Crystal, System, Functional, Remark, BE(Co 2p3/2) relative to the Fermi edge with single-line experimental calibration [eV]
adsorbate-free Co(0001), "surface Co atom (bonded to 9 Co, and to C and O of the adsorbate; 0.1 Å above the adsorbate-free surface's top heavy atom) beside intact adsorbed butanal, θ = 1.19 nm⁻²", RPBE ΔSCF on r2SCAN+rVV10 geometries, "its lab check passed, but had no case like this; its calibration, in a metal, may not carry over; about the mean of a spin-split line", 778.29